First-principles data

LDA gives the Au-Ag-Al compound Au<sub>4</sub>AgAl (C2/m, no. 12) (on the lattice of Au4AgSn) an electronic DOS in a window of about ±0.2 eV centered on the Fermi energy of 0.332 states/eV per atom.
r2SCAN+D3(BJ) gives VSb<sub>2</sub>S<sub>6</sub> (R3, no. 146) an electronic DOS in a window of about ±0.2 eV centered on the Fermi energy of 0.379 states/eV per atom.
SCAN gives the thallium nickel hydride Tl<sub>2</sub>NiH<sub>4</sub> (I4/mmm, no. 139) an electronic DOS in a window of about ±0.2 eV centered on the Fermi energy of 0.224 states/eV per atom.
optB86b-vdW predicts that the Mn-Ag compound Mn<sub>3</sub>Ag<sub>2</sub> (I4/mmm, no. 139) (remark: doubtful) has an electronic DOS in a window of about ±0.2 eV centered on the Fermi energy of 0.905 states/eV per atom, a DOS spin polarization near E<sub>F</sub> of -10.83 % and a highest spin moment of any atom of 2.852 Bohr magnetons.
mTASK gives the Zr-Ga compound Zr<sub>3</sub>Ga<sub>4</sub> (Immm, no. 71) an electronic DOS in a window of about ±0.2 eV centered on the Fermi energy of 0.374 states/eV per atom.
rMS-RPBEl predicts that the Hf-Ag compound HfAg (P4/nmm, no. 129) has an electronic DOS in a window of about ±0.2 eV centered on the Fermi energy of 0.533 states/eV per atom and a ⟨v<sub>F</sub>⟩ of 4.856 10⁵ m/s.
r2SCAN+D4 predicts that Cu3In2Bi (Amm2) has an electronic DOS in a window of about ±0.2 eV centered on the Fermi energy of 0.333 states/eV per atom.
sX-LDA gives the strontium lanthanum zinc silicide SrLaZn<sub>2</sub>Si<sub>2</sub> (P-3m1, no. 164) (+2.25% biaxial strain in the (0001) plane) an electronic DOS in a window of about ±0.2 eV centered on the Fermi energy of 0.394 states/eV per atom.
PBEsol+SOC predicts that the Y-Co-Zn compound Y<sub>3</sub>CoZn<sub>2</sub> (P4/mmm, no. 123) (remark: doubtful: the average over energy may be far from the value at the Fermi level itself, and can even change the other way) has an electronic DOS in a window of about ±0.2 eV centered on the Fermi energy of 0.780 states/eV per atom.
TM gives the tin telluride Sn<sub>3</sub>Te<sub>4</sub> (R-3m, no. 166) (+1.5% biaxial strain in the (0001) plane) an electronic DOS in a window of about ±0.2 eV centered on the Fermi energy of 0.226 states/eV per atom.
HSE06 gives the Ru-Co-Ni compound RuCo<sub>4</sub>Ni<sub>5</sub> (P3m1, no. 156) an electronic DOS in a window of about ±0.2 eV centered on the Fermi energy of 0.414 states/eV per atom, a DOS spin polarization near E<sub>F</sub> of -28.03 % and a highest spin moment of any atom of 2.085 Bohr magnetons.
r2SCAN+SOC predicts that the scandium lead germanide Sc<sub>2</sub>Pb<sub>3</sub>Ge (Pm, no. 6) has an electronic DOS in a window of about ±0.2 eV centered on the Fermi energy of 0.521 states/eV per atom.